Formula; Symmetry; Case; Theory; Result; experimental value
gamma-CuTi; P4/nmm; -; PBE; "lattice constant a 3.123 Å; lattice constant c 5.926 Å"; a = 3.12, c = 5.92 Å (B11)
Al₃GaN₃P; P3m1; neutral antisite phosphorus on the aluminum sublattice (next to 1 N), 32 atoms/cell; PBE; density of states within about 0.4 eV of the Fermi level 0.035 states/eV per atom; -